DFT results

When an O₂Si≡Si• centre near the SiO2/Si(110) interface (d_int = 1.4 Å (in a-SiO2, from interface #1)) is calculated with r²SCAN (remark: one site in one model; shallow levels aren't counted), the stable charge with the Fermi level at the VBM of Si is 1 e and the stable charge with the Fermi level at the CBM of Si is 0.00 e.